Relaxed structures from a DFT study of interstitial O near the interface of HfSiO4 on Si(001)

They can include metastable forms and reference structures, such as a clean host or a free molecule. Learned potentials proposed many of the starting structures, and made any amorphous part.

A periodic cell (H4Hf19O89Si123), relaxed in r2SCAN:
235
Lattice="10.8885 0 0 0 10.8885 0 -1.2979 0.0441 32.6726" pbc="T T T"
O 9.335 1.391 0.106
O 1.21 3.954 0.054
O 3.679 6.831 0.192
Si 0.266 5.264 0.351
Si 4.854 5.723 0.419
Si 5.584 10.277 0.35
Si 8.182 2.479 0.554
Si 2.559 7.935 0.646
Si 7.416 8.678 0.555
Si 2.267 2.867 0.688
Si 10.413 0.33 0.76
Si 6.508 1.247 1.697
Si 9.362 4.193 1.688
Si 6.479 6.877 1.744
Si 3.827 9.552 1.807
Si 3.838 4.121 1.874
Si 9.148 9.58 1.879
Si 1.096 6.752 2.002
Si 1.048 1.475 2.094
Si 7.907 5.499 3.046
Si 5.215 2.682 3.104
Si 2.474 0.015 3.21
Si 5.121 8.164 3.218
Si 10.549 8.183 3.181
Si 7.831 0.048 3.257
Si 10.573 2.905 3.298
Si 2.488 5.435 3.325
Si 3.837 1.384 4.546
Si 6.576 4.093 4.454
Si 9.21 6.813 4.536
Si 1.082 9.528 4.53
Si 9.225 1.433 4.57
Si 3.83 6.828 4.637
Si 6.497 9.528 4.584
Si 1.097 4.127 4.68
Si 5.152 0.024 5.941
Si 10.614 0.038 5.887
Si 7.877 2.781 5.93
Si 5.221 5.436 5.901
Si 2.426 8.197 5.943
Si 7.87 8.173 5.93
Si 2.463 2.716 5.953
Si 10.581 5.506 5.956
Si 9.264 9.547 7.25
Si 1.093 1.35 7.296
Si 6.535 1.384 7.274
Si 3.844 4.091 7.269
Si 9.253 4.108 7.309
Si 1.075 6.841 7.299
Si 6.545 6.793 7.308
Si 3.8 9.547 7.304
Si 7.894 0.011 8.622
Si 2.458 5.464 8.62
Si 2.44 0.011 8.69
Si -0.27 2.733 8.659
Si 5.181 2.744 8.651
Si 7.898 5.457 8.699
Si -0.283 8.207 8.652
Si 5.163 8.173 8.662
Si 3.838 1.382 10.006
Si 9.24 1.357 9.997
Si 1.127 4.098 9.99
Si 6.531 4.077 10.042
Si 3.797 6.805 10.014
Si 9.272 6.838 10.021
Si 1.089 9.517 10.036
Si 6.555 9.534 10.003
Si 5.194 0.022 11.371
Si 7.872 2.687 11.403
Si 2.504 2.772 11.378
Si -0.235 5.471 11.354
Si 5.157 5.459 11.393
Si 2.443 8.156 11.418
Si 7.895 8.177 11.406
Si -0.301 10.889 11.366
Si 1.118 1.368 12.622
Si 9.27 4.097 12.646
Si 6.508 6.814 12.75
Si 3.852 9.54 12.709
Si 6.506 1.341 12.821
Si 3.854 4.107 12.811
Si 1.098 6.779 12.796
Si 9.248 9.54 12.769
Si 2.454 0.035 14.01
Si -0.22 2.748 13.961
Si 7.871 5.377 14.045
Si -0.303 8.149 14.132
Si 5.181 2.74 14.237
Si 2.492 5.462 14.209
Si 5.183 8.224 14.15
Si 7.862 10.848 14.192
Si 9.315 1.419 15.295
Si 1.084 4.031 15.429
Si 9.104 6.815 15.398
Si 1.151 9.532 15.363
Si 3.689 1.391 15.484
Si 6.635 4.054 15.589
Si 3.868 6.857 15.561
Si 6.554 9.48 15.663
Si -0.142 0.136 16.596
Si -0.47 5.329 16.618
Si 5.646 5.86 16.727
Si 2.727 8.533 16.832
Si 4.92 10.791 16.81
Si 2.013 2.414 16.927
Si 8.403 2.934 16.863
Si 7.361 7.531 16.913
O 9.392 4.205 17.225
O 0.914 1.219 17.261
O 3.868 9.637 17.408
H 10.004 10.29 17.646
O 0.305 6.268 17.657
O 5.374 0.8 18.095
H 5.271 5.484 18.11
O 8.3 2.011 18.15
O 2.022 8.283 18.263
O 2.346 2.926 18.399
O 7.708 7.54 18.491
Hf 0.581 7.232 19.362
O 3.164 0.622 19.6
Si 4.795 0.986 19.605
O -0.264 0.456 19.911
O 4.179 7.725 19.926
O 9.932 8.603 19.895
O 9.856 5.894 20.008
Hf 3.215 9.426 20.017
Hf 8.883 1.696 20.091
Hf 1.53 2.083 20.128
O 5.101 2.444 20.192
O -0.081 3.266 20.192
O 4.377 5.039 20.18
O 1.988 6.263 20.247
O 7.521 0.373 20.322
O 8.352 3.651 20.425
Hf 8.274 7.29 20.423
O 1.283 9.183 20.41
O 5.216 10.523 20.461
Si 3.57 6.381 20.64
Si 9.735 4.399 20.733
Si -0.2 9.871 20.695
Si 4.291 3.637 20.993
O 2.746 3.216 21.113
O 7.609 8.98 21.291
Si 6.624 10.341 21.465
O 7.082 6.202 21.648
O 1.454 0.985 21.942
O 3.218 9.742 22.048
O 9.294 1.708 22.192
O 3.685 6.614 22.208
O -0.544 10.027 22.229
O 9.965 4.734 22.302
O 9.316 7.354 22.361
O 4.955 3.89 22.468
O 5.732 9.206 22.6
Si 2.706 0.27 22.745
O 6.87 0.555 22.659
O 3.887 1.324 22.893
Si 7.988 1.605 23.209
Si 9.685 6.03 23.243
Hf 7.359 7.982 23.226
Hf 6.578 5.005 23.363
Hf 4.162 8.141 23.368
O 7.284 3.049 23.454
Hf -0.11 0.576 23.643
O 5.748 6.917 23.905
O 2.118 7.953 23.982
O 8.27 5.889 24.064
O 1.947 10.756 24.1
Hf 4.621 2.649 24.186
O 0.074 6.171 24.183
O 8.812 0.868 24.419
O 7.784 9.079 24.699
Si 1.397 6.783 24.861
O 5.65 1.252 25.027
O 2.534 5.635 25.091
O -0.223 9.954 25.056
O 5.611 4.389 25.153
O 4.033 9.139 25.198
O 0.415 1.812 25.251
O 3.078 3.097 25.324
Hf 1.799 9.387 25.726
Hf 8.845 10.18 25.917
Si 2.532 4.391 26.13
O 1.056 7.598 26.212
Si 5.966 1.06 26.583
Si 0.467 1.207 26.733
Si 4.558 9.247 26.73
O 1.043 4.428 26.798
O 7.496 0.652 26.862
O 1.477 10.879 26.96
O 5.115 10.695 27.106
O -1.009 0.756 27.194
Hf 5.648 4.414 27.193
O 5.622 8.114 27.168
O 5.702 2.493 27.274
O 3.544 4.605 27.419
O 8.836 8.85 27.385
O 3.151 9.1 27.52
O 7.512 4.915 27.667
O 1.028 2.136 28.047
O 9.473 3.353 28.646
Hf 0.509 4.169 28.619
Hf 8.468 1.134 28.734
O 3.481 0.921 28.827
O 5.022 6.165 28.751
Si 5.66 7.661 28.753
Si 8.568 4.731 28.873
Si 8.314 8.843 28.901
O -0.998 5.736 28.965
Si 2.16 1.699 29.233
O 7.228 7.652 29.201
O 7.689 10.26 29.285
O 5.187 3.794 29.539
Hf 3.177 9.89 29.543
O 1.561 5.753 29.576
O 4.739 8.631 29.642
O 2.229 3.285 29.726
Hf 3.575 4.996 29.658
O 1.435 8.835 29.739
O 7.142 2.103 29.782
O -0.983 0.735 29.94
O 9.662 8.604 29.859
O 7.68 4.608 30.242
Hf 0.135 7.111 30.241
O 1.573 0.594 30.283
Si 6.529 3.433 30.374
Hf 0.042 10.201 30.674
O 3.739 10.359 31.52
O 3.9 5.292 31.586
O -0.957 6.119 31.641
O 0.501 8.336 31.943
H 6.602 8.309 31.884
O 6.177 3.239 31.953
H 1.616 2.153 32.265
O -0.739 10.563 32.449

A periodic cell (H4Hf19O89Si123), relaxed in r2SCAN:
235
Lattice="10.8885 0 0 0 10.8885 0 -1.2979 0.0441 32.6726" pbc="T T T"
O 1.207 3.921 0.081
O 3.614 6.812 0.107
O 9.258 1.42 0.161
Si 0.26 5.219 0.436
Si 4.846 5.761 0.409
Si 5.63 10.233 0.421
Si 8.116 2.497 0.628
Si 7.445 8.644 0.604
Si 10.364 0.335 0.689
Si 2.292 2.871 0.741
Si 2.555 7.918 0.714
Si 6.488 1.226 1.748
Si 9.343 4.176 1.724
Si 6.466 6.866 1.774
Si 3.851 9.522 1.843
Si 3.859 4.145 1.887
Si 9.194 9.56 1.873
Si 1.052 1.407 2.044
Si 1.112 6.715 2.051
Si 5.2 2.675 3.132
Si 7.899 5.484 3.073
Si 10.566 8.163 3.207
Si 2.478 10.876 3.22
Si 7.859 0.018 3.265
Si 10.588 2.843 3.283
Si 5.136 8.142 3.262
Si 2.516 5.417 3.37
Si 6.569 4.081 4.474
Si 9.197 6.812 4.548
Si 1.085 9.518 4.55
Si 3.815 1.381 4.558
Si 9.228 1.419 4.582
Si 6.505 9.525 4.601
Si 1.09 4.097 4.672
Si 3.83 6.82 4.675
Si 5.151 0.018 5.944
Si 10.616 0.024 5.901
Si 7.88 2.764 5.938
Si 5.224 5.42 5.925
Si 10.581 5.485 5.948
Si 2.452 2.702 5.969
Si 2.428 8.19 5.967
Si 7.868 8.162 5.95
Si 1.076 1.35 7.312
Si 6.519 1.389 7.28
Si 3.827 4.09 7.28
Si 9.24 4.11 7.311
Si 1.056 6.835 7.301
Si 6.532 6.794 7.323
Si 9.252 9.547 7.261
Si 3.789 9.556 7.317
Si 7.882 0.011 8.626
Si 2.446 5.463 8.625
Si -0.284 2.732 8.667
Si 5.171 2.741 8.659
Si 7.891 5.453 8.705
Si -0.292 8.2 8.657
Si 5.152 8.174 8.671
Si 2.432 10.899 8.701
Si 3.817 1.393 10.012
Si 9.214 1.367 10.001
Si 1.104 4.108 9.992
Si 6.509 4.089 10.045
Si 3.771 6.818 10.018
Si 9.249 6.846 10.025
Si 1.066 9.524 10.038
Si 6.534 9.546 10.006
Si 5.175 0.03 11.375
Si 7.851 2.696 11.406
Si 2.486 2.78 11.378
Si -0.253 5.478 11.356
Si 5.137 5.469 11.394
Si 2.421 8.164 11.422
Si 7.876 8.185 11.405
Si -0.32 10.892 11.366
Si 1.093 1.382 12.615
Si 9.243 4.113 12.643
Si 6.48 6.835 12.745
Si 3.825 9.554 12.708
Si 6.48 1.356 12.818
Si 3.825 4.124 12.805
Si 1.069 6.792 12.795
Si 9.222 9.552 12.766
Si 2.43 0.049 14.011
Si -0.244 2.757 13.954
Si 7.849 5.397 14.04
Si -0.329 8.161 14.133
Si 5.154 2.755 14.229
Si 2.467 5.475 14.204
Si 5.155 8.236 14.151
Si 7.839 10.861 14.184
Si 9.287 1.433 15.282
Si 1.06 4.041 15.414
Si 9.079 6.829 15.399
Si 1.124 9.546 15.355
Si 3.667 1.409 15.476
Si 6.602 4.079 15.569
Si 3.835 6.869 15.557
Si 6.53 9.496 15.651
Si -0.172 0.149 16.585
Si -0.491 5.332 16.619
Si 5.61 5.87 16.723
Si 8.359 2.953 16.836
Si 2.699 8.548 16.827
Si 4.899 10.806 16.805
Si 1.989 2.426 16.921
Si 7.325 7.542 16.905
O 0.889 1.232 17.236
O 9.367 4.206 17.209
O 3.849 9.645 17.369
O 0.296 6.266 17.649
H 9.969 10.299 17.628
O 5.361 0.806 18.09
O 8.206 2.021 18.107
H 5.24 5.492 18.107
O 1.992 8.296 18.252
O 2.319 2.943 18.387
O 7.654 7.554 18.484
Hf 0.552 7.255 19.353
O 3.138 0.626 19.544
Si 4.761 1.002 19.591
O -0.323 0.49 19.838
O 9.888 8.623 19.832
O 4.128 7.758 19.938
Hf 8.818 1.72 20.047
O 9.825 5.921 19.98
Hf 1.49 2.086 20.117
Hf 3.166 9.46 20.067
O 5.05 2.463 20.19
O -0.125 3.274 20.163
O 4.319 5.067 20.182
O 7.444 0.395 20.284
O 8.308 3.696 20.346
O 1.942 6.302 20.283
Hf 8.25 7.315 20.405
O 1.228 9.204 20.396
O 5.155 10.54 20.472
Si -0.261 9.909 20.639
Si 9.697 4.415 20.695
Si 3.527 6.413 20.658
Si 4.234 3.66 20.99
O 2.697 3.222 21.104
O 7.569 9.001 21.268
Si 6.582 10.36 21.44
O 7.032 6.251 21.651
O 1.494 0.872 21.808
O 9.14 1.76 22.109
O 3.199 9.728 22.101
O -0.669 10.088 22.14
O 3.668 6.647 22.228
O 9.904 4.756 22.263
O 9.284 7.372 22.345
O 4.89 3.94 22.465
O 6.795 0.564 22.645
O 5.716 9.216 22.61
Si 2.687 0.284 22.765
O 3.878 1.333 22.91
Si 7.893 1.647 23.165
Si 9.656 6.035 23.221
Hf 7.347 8.016 23.211
Hf 6.521 5.071 23.343
O 7.107 3.046 23.444
Hf 4.136 8.172 23.394
Hf -0.139 0.734 23.538
O 5.737 6.956 23.932
O 8.239 5.896 24.043
O 0.456 2.397 24.07
O 2.105 7.961 24.051
O 1.932 10.816 24.138
Hf 4.689 2.639 24.159
O 0.041 6.198 24.166
O 8.728 0.967 24.396
O 7.845 9.078 24.709
Si 1.345 6.79 24.897
O 5.67 1.221 25.066
O -0.207 10.122 25.113
O 5.65 4.436 25.188
O 2.44 5.627 25.209
O 4 9.192 25.218
O 3.188 3.102 25.355
Hf 1.681 9.444 25.732
Hf 8.84 10.328 25.808
Si 2.56 4.337 26.181
O 0.952 7.654 26.21
Si 5.891 1.071 26.633
Si 4.537 9.248 26.736
O 1.108 4.222 26.931
O 7.422 0.645 26.988
O -1.071 1.149 26.999
O 5.685 8.167 27.12
Hf 5.714 4.42 27.194
O 5.032 10.718 27.167
O 5.641 2.494 27.325
O 1.246 10.576 27.343
O 8.946 9.178 27.442
O 3.592 4.614 27.462
O 3.188 9.032 27.593
O 7.626 4.724 27.748
Si 0.21 0.746 27.837
O 1.124 1.993 28.421
Hf 8.407 1.075 28.708
O 5.198 6.131 28.673
Si 5.81 7.638 28.67
Hf 0.605 4.072 28.756
O 9.569 3.209 28.898
Si 8.461 8.889 28.937
Si 8.648 4.6 28.989
O 3.54 0.833 29.103
O -0.919 5.614 29.059
O 7.388 7.664 29.069
O -0.591 0.294 29.221
O 7.845 10.256 29.541
Si 2.303 1.681 29.596
O 5.242 3.785 29.581
O 1.622 5.703 29.636
Hf 3.342 9.744 29.62
Hf 3.682 5.026 29.662
O 4.913 8.543 29.652
O 7.187 2.064 29.835
O -1.08 8.499 29.835
O 2.401 3.296 29.907
O 1.61 8.74 29.948
O 7.728 4.554 30.342
Si 6.556 3.4 30.438
Hf 0.179 6.999 30.358
O 1.57 0.663 30.642
Hf 0.205 10.083 30.734
O 3.984 5.38 31.581
O 3.839 10.247 31.567
O -0.946 6.09 31.721
H 6.589 8.276 31.918
O 6.127 3.208 31.988
O 0.4 8.403 32.073
O -1.017 10.764 32.078
H 1.699 2.2 32.335

A periodic cell (H4Hf19O89Si123, charge -2), relaxed in r2SCAN:
235
Lattice="10.8885 0 0 0 10.8885 0 -1.2979 0.0441 32.6726" pbc="T T T"
O 1.261 3.878 0.083
O 9.346 1.353 0.153
O 3.724 6.787 0.183
Si 0.301 5.181 0.392
Si 4.918 5.708 0.465
Si 5.678 10.2 0.452
Si 8.197 2.443 0.594
Si 2.589 7.862 0.68
Si 7.49 8.618 0.656
Si 10.413 0.28 0.798
Si 2.32 2.827 0.779
Si 6.543 1.211 1.747
Si 9.388 4.142 1.715
Si 6.52 6.833 1.819
Si 3.855 9.499 1.826
Si 3.891 4.106 1.92
Si 1.133 6.687 2.025
Si 9.203 9.54 1.961
Si 1.074 1.406 2.119
Si 7.954 5.448 3.093
Si 5.247 2.647 3.15
Si 10.607 8.13 3.23
Si 2.516 10.856 3.241
Si 7.867 0.011 3.313
Si 10.609 2.845 3.323
Si 5.149 8.128 3.264
Si 2.531 5.402 3.373
Si 6.605 4.062 4.499
Si 3.854 1.358 4.583
Si 9.251 1.411 4.618
Si 9.239 6.786 4.577
Si 1.12 9.498 4.573
Si 6.509 9.51 4.63
Si 1.116 4.096 4.705
Si 3.849 6.806 4.685
Si 10.647 0.012 5.917
Si 5.249 5.411 5.933
Si 2.483 2.691 5.981
Si 7.908 2.754 5.971
Si 10.614 5.477 5.985
Si 7.894 8.149 5.958
Si 2.459 8.176 5.991
Si 5.173 10.892 5.98
Si 1.106 1.342 7.335
Si 6.544 1.38 7.314
Si 3.853 4.083 7.299
Si 9.268 4.104 7.347
Si 1.085 6.832 7.335
Si 6.557 6.786 7.343
Si 9.277 9.539 7.279
Si 3.812 9.545 7.354
Si 2.474 5.457 8.642
Si 7.913 10.894 8.643
Si -0.254 2.727 8.686
Si 5.196 2.74 8.675
Si 7.916 5.451 8.724
Si -0.267 8.2 8.675
Si 5.181 8.167 8.691
Si 2.455 10.896 8.723
Si 3.843 1.397 10.038
Si 9.24 1.366 10.027
Si 1.13 4.108 10.02
Si 3.796 6.812 10.043
Si 6.565 9.544 10.032
Si 6.532 4.09 10.07
Si 9.275 6.848 10.051
Si 1.082 9.528 10.067
Si 5.208 0.034 11.383
Si 7.873 2.7 11.418
Si 2.513 2.783 11.389
Si -0.23 5.482 11.37
Si 5.163 5.473 11.408
Si 2.443 8.165 11.43
Si 7.907 8.192 11.423
Si -0.297 10.9 11.384
Si 1.112 1.396 12.638
Si 9.264 4.118 12.666
Si 3.849 9.561 12.717
Si 6.508 1.359 12.844
Si 3.849 4.13 12.827
Si 1.088 6.805 12.821
Si 6.512 6.837 12.766
Si 9.247 9.566 12.8
Si 2.458 0.057 13.992
Si -0.222 2.768 13.95
Si 7.873 5.412 14.042
Si 5.186 8.252 14.142
Si 5.177 2.759 14.235
Si 2.487 5.483 14.206
Si -0.308 8.177 14.153
Si 7.867 10.874 14.213
Si 9.316 1.463 15.318
Si 1.064 4.064 15.429
Si 9.098 6.841 15.43
Si 1.16 9.577 15.372
Si 3.679 1.406 15.487
Si 6.623 4.092 15.577
Si 3.868 6.886 15.552
Si 6.537 9.508 15.682
Si -0.118 0.192 16.599
Si -0.48 5.348 16.604
Si 5.639 5.894 16.713
Si 8.369 2.996 16.826
Si 2.736 8.554 16.803
Si 4.909 10.817 16.797
Si 2.022 2.462 16.882
Si 7.337 7.564 16.902
O 9.38 4.236 17.242
O 0.924 1.273 17.32
O 3.855 9.669 17.464
H 10.02 10.323 17.627
O 0.306 6.252 17.686
O 5.366 0.856 18.07
O 8.197 2.109 18.142
H 5.266 5.522 18.098
O 2.039 8.269 18.242
O 2.362 3.016 18.352
O 7.647 7.563 18.502
Hf 0.557 7.27 19.334
O 3.148 0.689 19.558
Si 4.774 1.049 19.567
O -0.349 0.547 19.828
O 9.884 8.645 19.806
O 4.169 7.781 19.935
Hf 3.181 9.467 19.88
Hf 8.82 1.796 20.031
Hf 1.505 2.155 20.017
O 9.828 5.968 20.036
O 5.079 2.505 20.169
O -0.109 3.34 20.192
O 4.326 5.111 20.185
O 7.494 0.437 20.289
O 1.953 6.365 20.312
O 1.236 9.3 20.287
Hf 8.231 7.349 20.407
O 5.186 10.577 20.42
O 8.327 3.753 20.468
Si -0.262 9.943 20.558
Si 3.545 6.459 20.667
Si 9.727 4.476 20.767
Si 4.252 3.692 20.966
O 2.713 3.249 21.065
O 7.571 9.052 21.269
Si 6.582 10.411 21.419
O 7.002 6.315 21.674
O 1.439 1.007 21.805
O 3.188 9.748 21.96
O 9.213 1.803 22.147
O -0.638 10.061 22.087
O 3.696 6.699 22.235
O 9.996 4.836 22.334
O 4.926 3.947 22.437
O 9.255 7.427 22.372
Si 2.68 0.297 22.627
O 6.779 0.661 22.594
O 5.715 9.302 22.611
O 3.881 1.323 22.859
Si 7.913 1.679 23.163
Hf 7.318 8.082 23.214
Si 9.641 6.12 23.273
Hf -0.17 0.63 23.439
Hf 6.468 5.14 23.381
Hf 4.106 8.259 23.385
O 7.112 3.062 23.494
O 5.701 7.037 23.947
O 1.867 10.738 23.929
O 8.209 5.911 24.05
Hf 4.789 2.586 24.102
O 2.202 7.874 24.203
O 8.744 0.905 24.328
O -0.047 6.367 24.293
O 0.357 2.084 24.719
O 7.861 9.115 24.712
O -0.209 10.133 25.006
O 5.678 1.162 25.072
O 3.197 3.142 25.148
Si 1.254 6.896 25.102
O 5.605 4.462 25.185
O 3.979 9.403 25.179
O 2.056 5.553 25.579
Hf 1.755 9.671 25.735
Hf 8.887 10.325 25.85
Si 2.49 4.13 26.188
Si 0.501 1.745 26.291
O 0.9 7.901 26.306
O 1.616 0.615 26.562
Si 6 1.055 26.637
Si 4.469 9.368 26.727
O 1.064 3.415 26.805
O 7.558 0.709 26.894
O -0.918 1.278 26.921
O 5.432 8.104 27.039
Hf 5.664 4.405 27.225
O 5.199 10.696 27.239
O 5.677 2.482 27.28
O 8.986 9.128 27.414
O 3.43 4.373 27.511
O 3.044 9.333 27.508
O 7.582 4.763 27.673
O 5.08 6.065 28.585
Si 5.661 7.598 28.587
Hf 8.634 1.125 28.666
O 0.929 1.98 28.831
O 9.543 3.272 28.812
Hf 0.611 3.892 28.818
Si 8.633 4.668 28.901
O -0.925 5.646 28.931
O 7.25 7.68 28.932
Si 8.363 8.904 28.89
O 3.448 0.81 29.086
O 7.705 10.287 29.334
O 5.303 3.765 29.544
O -0.778 0.324 29.581
O 1.604 5.598 29.602
O 4.729 8.459 29.564
Si 2.22 1.602 29.721
Hf 3.242 9.776 29.697
O 7.312 2.08 29.765
Hf 3.646 4.893 29.75
O 1.504 8.712 29.808
O 9.651 8.442 29.859
O 2.504 3.207 30.111
O 7.739 4.601 30.267
Hf 0.133 6.987 30.251
Si 6.637 3.374 30.381
Hf 0.124 10.05 30.75
O 1.692 0.443 30.774
O 4.034 5.317 31.627
O -0.924 5.986 31.642
O 3.957 10.177 31.58
O 6.236 3.159 31.94
O 0.474 8.226 31.99
H 6.645 8.269 31.967
H 1.716 2.106 32.4
O -0.868 10.523 32.367

A periodic cell (H4Hf19O89Si123, charge -2), relaxed in r2SCAN:
235
Lattice="10.8885 0 0 0 10.8885 0 -1.2979 0.0441 32.6726" pbc="T T T"
O 9.34 1.386 0.111
O 1.228 3.948 0.061
O 3.678 6.824 0.169
Si 0.274 5.248 0.391
Si 4.855 5.724 0.444
Si 5.596 10.278 0.375
Si 8.188 2.471 0.579
Si 7.422 8.677 0.587
Si 2.277 2.864 0.721
Si 2.57 7.929 0.673
Si 10.417 0.327 0.781
Si 6.518 1.241 1.719
Si 9.367 4.18 1.703
Si 6.483 6.871 1.767
Si 3.841 9.547 1.819
Si 3.848 4.121 1.898
Si 9.164 9.576 1.901
Si 1.112 6.744 2.017
Si 1.053 1.464 2.11
Si 5.223 2.677 3.128
Si 7.92 5.49 3.063
Si 2.489 0.011 3.228
Si 5.134 8.161 3.241
Si 10.565 8.174 3.203
Si 7.844 0.037 3.281
Si 10.588 2.893 3.319
Si 2.502 5.434 3.355
Si 6.58 4.096 4.478
Si 3.836 1.388 4.572
Si 9.228 1.438 4.596
Si 9.212 6.817 4.557
Si 1.089 9.533 4.553
Si 6.495 9.535 4.613
Si 1.095 4.134 4.702
Si 3.831 6.835 4.663
Si 10.622 0.041 5.906
Si 5.226 5.439 5.921
Si 5.156 0.027 5.966
Si 2.465 2.721 5.973
Si 7.884 2.781 5.952
Si 10.588 5.51 5.977
Si 2.434 8.203 5.969
Si 7.874 8.174 5.95
Si 1.087 1.365 7.326
Si 6.527 1.402 7.304
Si 3.837 4.107 7.295
Si 9.248 4.124 7.336
Si 6.539 6.807 7.336
Si 1.067 6.857 7.328
Si 3.793 9.564 7.34
Si 9.259 9.561 7.274
Si 7.894 0.024 8.64
Si 2.454 5.477 8.639
Si 2.438 0.025 8.716
Si -0.273 2.747 8.681
Si 5.181 2.758 8.672
Si 7.897 5.468 8.72
Si -0.284 8.221 8.674
Si 5.161 8.184 8.685
Si 3.829 1.409 10.036
Si 9.226 1.379 10.026
Si 1.116 4.12 10.021
Si 3.781 6.825 10.044
Si 9.261 6.86 10.05
Si 6.548 9.556 10.033
Si 6.519 4.102 10.072
Si 1.071 9.542 10.068
Si -0.309 0.024 11.387
Si 5.191 0.044 11.387
Si 7.861 2.708 11.423
Si 2.5 2.791 11.394
Si -0.245 5.491 11.373
Si 5.146 5.48 11.413
Si 2.43 8.174 11.436
Si 7.891 8.198 11.427
Si 1.105 1.4 12.649
Si 9.257 4.12 12.675
Si 3.838 9.568 12.728
Si 3.839 4.133 12.839
Si 1.079 6.806 12.827
Si 6.499 6.836 12.776
Si 9.237 9.571 12.802
Si 6.493 1.366 12.851
Si 2.446 0.056 14.012
Si -0.223 2.773 13.965
Si 7.856 5.4 14.054
Si 2.476 5.482 14.223
Si -0.317 8.177 14.156
Si 5.175 8.254 14.155
Si 7.855 10.878 14.215
Si 5.166 2.761 14.256
Si 9.312 1.458 15.32
Si 9.09 6.832 15.426
Si 1.149 9.565 15.391
Si 3.671 1.4 15.513
Si 1.063 4.056 15.461
Si 6.624 4.077 15.611
Si 3.86 6.885 15.569
Si 6.536 9.507 15.692
Si -0.138 0.177 16.609
Si -0.49 5.347 16.615
Si 5.641 5.895 16.727
Si 2.729 8.551 16.832
Si 4.907 10.805 16.817
Si 2.011 2.44 16.924
Si 8.388 2.97 16.863
Si 7.347 7.561 16.908
O 0.904 1.253 17.329
O 9.374 4.236 17.266
O 3.86 9.653 17.477
H 9.994 10.323 17.647
O 0.291 6.28 17.678
O 5.365 0.827 18.103
H 5.267 5.536 18.115
O 8.278 2.05 18.165
O 2.037 8.281 18.28
O 2.355 2.954 18.407
O 7.689 7.556 18.504
Hf 0.573 7.241 19.357
O 3.158 0.641 19.616
Si 4.788 1.001 19.607
O -0.28 0.473 19.916
O 9.923 8.612 19.903
Hf 3.201 9.429 19.949
O 9.841 5.907 20.024
O 4.174 7.731 19.973
Hf 8.871 1.72 20.073
Hf 1.517 2.092 20.088
O 5.094 2.453 20.213
O -0.099 3.276 20.19
O 4.356 5.045 20.198
O 7.524 0.383 20.325
O 1.97 6.275 20.27
Hf 8.264 7.303 20.409
O 1.276 9.214 20.395
O 8.336 3.667 20.457
O 5.215 10.534 20.456
Si 9.725 4.411 20.741
Si 3.55 6.384 20.663
Si -0.207 9.887 20.691
Si 4.267 3.64 21
O 2.725 3.213 21.114
O 7.6 8.989 21.292
Si 6.619 10.354 21.456
O 7.07 6.214 21.657
O 1.442 0.995 21.936
O 3.211 9.745 22.021
O 9.295 1.721 22.2
O 3.667 6.598 22.235
O -0.55 10.033 22.228
O 9.969 4.745 22.311
O 9.302 7.365 22.377
O 4.934 3.896 22.477
O 5.726 9.221 22.602
Si 2.697 0.269 22.721
O 6.867 0.562 22.658
O 3.878 1.325 22.898
Si 7.985 1.614 23.206
Si 9.672 6.037 23.25
Hf 7.344 7.992 23.218
Hf 4.142 8.161 23.346
Hf 6.561 5.02 23.36
O 7.261 3.05 23.458
Hf -0.109 0.589 23.626
O 5.734 6.929 23.9
O 2.101 7.958 23.978
O 8.259 5.88 24.07
O 1.945 10.753 24.084
Hf 4.624 2.646 24.184
O 0.059 6.177 24.198
O 8.807 0.875 24.418
O 7.783 9.074 24.704
Si 1.387 6.79 24.864
O 5.647 1.243 25.029
O -0.223 9.963 25.047
O 2.523 5.642 25.098
O 0.424 1.824 25.241
O 5.61 4.394 25.164
O 4.024 9.128 25.198
O 3.083 3.106 25.325
Hf 1.795 9.395 25.719
Hf 8.849 10.185 25.906
Si 2.537 4.397 26.137
O 1.05 7.608 26.214
Si 5.962 1.05 26.584
Si 0.47 1.22 26.725
Si 4.546 9.235 26.732
O 1.05 4.429 26.812
O 7.492 0.642 26.865
O 1.475 10.889 26.947
O 5.114 10.682 27.102
O -1.013 0.78 27.171
Hf 5.65 4.405 27.203
O 5.614 8.1 27.162
O 5.695 2.482 27.275
O 3.551 4.61 27.422
O 8.86 8.864 27.387
O 3.144 9.101 27.525
O 7.521 4.897 27.675
O 1.034 2.135 28.051
Hf 0.518 4.168 28.635
Hf 8.477 1.122 28.731
O 9.484 3.343 28.658
Si 5.672 7.653 28.75
O 3.483 0.915 28.827
O 5.035 6.156 28.763
Si 8.574 4.718 28.885
Si 8.335 8.837 28.902
O -0.993 5.725 28.979
Si 2.165 1.693 29.239
O 7.245 7.643 29.18
O 7.697 10.248 29.289
O 5.193 3.783 29.547
O 1.567 5.745 29.597
O 4.759 8.627 29.638
Hf 3.196 9.889 29.576
O 2.24 3.28 29.729
Hf 3.585 4.991 29.688
O 7.151 2.097 29.773
O 1.464 8.833 29.773
O -0.955 0.701 29.897
O 9.678 8.587 29.864
O 7.682 4.597 30.249
O 1.585 0.598 30.3
Hf 0.138 7.095 30.293
Si 6.535 3.417 30.387
Hf 0.062 10.191 30.693
O 3.765 10.358 31.529
O 3.908 5.284 31.602
O -0.952 6.097 31.663
H 6.602 8.308 31.913
O 6.183 3.216 31.958
O 0.496 8.336 31.969
H 1.638 2.155 32.3
O -0.755 10.575 32.432
